Computed values

MEAM (force field) gives trigonal Si5C (space group P3m1, no. 156) (pressurized to 6 GPa) an average volume per atom of 16.1 Å^3/atom. PET-MAD-S 1.6 (machine-learned potential) gives orthorhombic calcium indium aluminum sulfide CaInAlS4 (space group Cmcm, no. 63) an average volume per atom of 24.2 Å^3/atom. DFT-HSE06 predicts that YbNi4Zn (space group F-43m) (remark: doubtful) has an average volume per atom of 13.7 Å^3/atom. DFT-r2SCAN gives InGaAl2N4 (space group C2/m) (at 7.5 GPa) an average volume per atom of 9.4 Å^3/atom. DFT-r2SCAN predicts that Li2InBS4 (space group I-4) has an average volume per atom of 18.8 Å^3/atom. SG4 predicts that SnSiO4 (space group Pmmm) has an average volume per atom of 10.1 Å^3/atom. PET-OMat-S (machine-learned potential) gives rhombohedral Pt2NiCuAl2 intermetallic (space group R3m, no. 160) an average volume per atom of 16.5 Å^3/atom. SevenNet-l3i5 (machine-learned potential) gives half-Heusler LiZnAs (space group F-43m) (+2% uniaxial strain along [110]) an average volume per atom of 18.0 Å^3/atom.